DFT results

formula	space group	system	method	remark	isotropic ⁷³Ge hyperfine constant [MHz]	anisotropic ⁷³Ge hyperfine coupling constant b (A∥ = a + 2b) [MHz]
diamond-cubic Ge	Fd-3m	Hg on Ge's site, at the measured lattice, charge -1, spin 1/2, about Cs symmetry, nucleus: Ge with 4 Ge at 2.44 to 2.46 Å, 6.23 Å from the atom with the most spin, mean of 2 alike	r2SCAN on HSE06 geometries	probably depends on the cell's size; sensitive to the k-mesh; the isotropic part lacks core polarization	-5.71	-1.86
alpha-quartz germanium dioxide	P3$_1$21	Al replacing Ge (Al$_{Ge}$), charge 0, spin 1/2, about C1 symmetry, nucleus: Ge with 4 O at 1.73 to 1.75 Å, 3.71 Å from the atom with the most spin	DD-PBE0 on HSE06 geometries	HSE06, which gave the structure, may spread the hole too far; the isotropic part lacks core polarization	0.69	-0.05
zincblende SiGe	-	Si vacancy adjacent to Ga replacing Si (V$_{Si}$–Ga$_{Si}$), an ordered alloy, charge 0, spin 1/2, about C1 symmetry, nucleus: Ge with 3 Si at 2.42 to 2.51 Å, 3.71 Å from the atom with the most spin	HSE06	rough, as it's sensitive to the k-mesh; the isotropic part lacks core polarization	-23.9	-1.76
alpha-alumina	R$\bar{3}$c	Zn replacing Al adjacent to Ge replacing Al (Zn$_{Al}$–Ge$_{Al}$), charge +1, spin 1/2, about C1 symmetry, nucleus: Ge with 6 O at 1.81 to 1.96 Å, part of the defect, 3.22 Å from the atom with the most spin	r2SCAN on HSE06 geometries	the isotropic part lacks core polarization	1.04	-0.04
monoclinic ZrO2	P21/c	Ge on Zr's site next to Sr on Zr's site, charge -1, spin 1/2, about C1 symmetry, nucleus: Ge with 6 O at 1.85 to 2.05 Å, part of the defect, 2.92 Å from the atom with the most spin	r2SCAN on HSE06 geometries	this charge is never the stable one; the isotropic part lacks core polarization	7.32	0.22
cubic yttrium oxide	-	N replacing O adjacent to Ge replacing Y (N$_{O}$–Ge$_{Y}$), charge +1, spin 1/2, on the Y site with 6 O at a mean 2.28 Å, about C1 symmetry, nucleus: Ge with 3 O at 1.82 to 1.83 Å and 1 N at 1.86 Å, part of the defect, 1.86 Å from the atom with the most spin	HSE06	the isotropic part lacks core polarization	24.1	0.46